First-principles data

compound & symmetry & system & theory & remark & result \\
\hline
[Fe(H$_{2}$O)$_{6}$]³⁺ + CH$_{2}$N$_{5}$⁻ ⇌ [Fe(CH$_{3}$N$_{5}$)(OH)(H$_{2}$O)$_{4}$]²⁺ + H$_{2}$O in water & - & ligand, in any protonation state: 5-aminotetrazolate & ωB97M-V/C-PCM//B3LYP-D4 with no outer waters & the same calculation in ωB97M-V/SMD missed its lab check & decadic logarithm of the complexation constant at 25 °C 26.7 \\
diamond cubic Si & - & interstitial C atom (C$_{\mathrm{i}}$), charge -1, spin 1/2, about Cs symmetry, nucleus: Si with 1 C at 1.80 Å and 3 Si at 2.33 to 2.44 Å, 3.02 Å from the atom with the most spin & DD-PBE0 on HSE06 geometries & the isotropic part lacks core polarization & ²⁹Si isotropic hf coupling (A$_{xx}$ + A$_{yy}$ + A$_{zz}$)/3 -67.2 MHz; anisotropic part b of the silicon-29 hyperfine interaction (where A∥ = a + 2b) -1.12 MHz \\
zinc blende BN & - & interstitial Si atom (Si$_{\mathrm{i}}$) & r2SCAN & the guest may have taken a host atom's site; may be far off, from a poor partition & silicon Bader net charge at a total defect charge of +2 3.23 e; silicon Bader net charge at a total defect charge of 0 3.15 e \\
compacted amorphous SiO$_{2}$ & - & one H2O molecule, bottleneck geometry for a single cell: centre to nearest atom of the empty glass 2.01 Å, ring composition 10 Si and 10 O, shortest guest–glass separation H···O 1.87 Å & transition-state theory on r2SCAN+rVV10 & not checked against measurements; the glass is a bond-switching model; a lower path may be missing; uncertain by an order of magnitude or more; a real film may be far more permeable & log_10 of the 200 °C dilute-gas permeability through that cell, expressed in mol s⁻¹ m⁻¹ Pa⁻¹ -22.7; log_10 of the 400 °C dilute-gas permeability through that cell, expressed in mol s⁻¹ m⁻¹ Pa⁻¹ -20.6; log_10 of the 900 °C dilute-gas permeability through that cell, expressed in mol s⁻¹ m⁻¹ Pa⁻¹ -18.4 \\
bixbyite In$_{2}$O$_{3}$ & - & substitutional Li impurity at the In site (Li$_{\mathrm{In}}$), In site type: 6 × O at mean 2.19 Å, spin polarization 1 μB at q = -1 and 0 μB at q = -2 & DD-r2SCAN + one-dimensional multiphonon theory with HSE06 coupling & one charge is never the lowest (negative U); the host also self-traps holes; from an extrapolated curve; near or past the s-wave limit, so it only shows fast capture; such values missed their lab check badly, and real capture can be far faster & σ$_{p}$(T = 300 K) for direct multiphonon capture of a hole at a defect of charge -2 1.5e-15 cm² \\
monoclinic InGaZnO$_{4}$ & P2/m & vacancy-Si pair (V$_{\mathrm{Ga}}$–Si$_{\mathrm{Ga}}$), Ga and Zn ordered in rows, charge -1, spin 1/2, about C1 symmetry, nucleus: O with 3 In at 2.09 to 2.11 Å, 3.17 Å from the atom with the most spin & r2SCAN on HSE06 geometries & this charge is never the stable one & oxygen-17 quadrupole coupling constant (QCC) 2.70 MHz; N↑ − N↓ in the atom's Voronoi cell 0.046 electrons \\
gaseous Te(CF3)2⁻ & - & doublet, anion of: bis(trifluoromethyl)tellurium & ωB97X-D3(BJ) & - & Hirshfeld charge of the tellurium atom -0.24 e; Hirshfeld charge on each trifluoromethyl ligand -0.38 e; integrated spin density on the Te atom (Hirshfeld partitioning) 0.50; Hirshfeld spin population on each trifluoromethyl ligand 0.25 \\
monoclinic HfO2 & P21/c & P on O's site, threefold O site, charge +5, P relaxed off the site, like an interstitial beside a vacancy & HSE06 & - & 3rd shortest P–Hf distance, counting neighbors of P and of its unrelaxed position 2.83 Å; P–Hf bond-stretching force constant (3rd closest Hf atom among the neighbours of P and of its original site) 6.0 eV/Å²; distance r(P–O) to the 5th nearest O (counting atoms neighbouring P or its site before relaxation) 3.05 Å; P–O stretching force constant for the 5th nearest O among the neighbors of P and of its initial site 0.0 eV/Å² \\